Calculated properties

Formula & Symmetry & Functional & Calculated bandgap [eV] \\
\hline
Al₃CuPN₅ & P4̄2₁m & DD-r2SCANH with spin-orbit coupling & 3.44 \\